* In2ZnTi9 (P4/mmm), neutral Ti vacancy defect (site 4 of 4), 24 atoms per supercell, pure elements as reference: HSE06 hybrid DFT (remark: doubtful: it includes the strain energy of another functional's geometry) formation energy 2.09 eV
* Hf4BN2 (Cmcm), neutral Hf vacancy (next to 2 B and 3 N), 42-atom cell, from the pure elements: PET-MAD-S 1.6 (machine-learned potential) formation energy 2.94 eV